1. Cr adatom on suspended single-layer 1H-MoS₂ with a single Re_Mo substitution: rev-vdW-DF2 on r²SCAN+rVV10 geometries (remark: the same calculation in r2SCAN+rVV10 missed its lab check) adsorption energy at the most stable site, relative to the isolated atom (positive = bound) 1.50 eV, energy at the global minimum site vs. adatom on the pristine sheet -0.12 eV